{"compound": "ordered Rb₀.₅K₁.₅HgO₂", "space_group": "Amm2", "method": "PBEsol", "average nearest-neighbor distance around Rb (CN = 5) [angstrom]": 2.800}